First-principles data

Task: estimate the LAK on r²SCAN geometries result for an H atom (neighbours Ga at 1.67 Å (which has 4 O), In at 2.00 Å (5 O); nearest O at 2.46 and 2.53 Å) at an O vacancy holding one H (charge 0; as H on metal; the missing O was bonded to 3 In and 1 Ga; nearest metals Ga at 1.9 Å, In at 2.3 Å, In at 2.5 Å, In at 2.8 Å and In at 2.9 Å) in InGaZnO4 in a low-density amorphous state at 5.53 g/cm³ (remark: a learned potential made the glass; this form is never the stable one in HSE06).
Answer: net s spin on the atom (in its PAW sphere) 0.005 electrons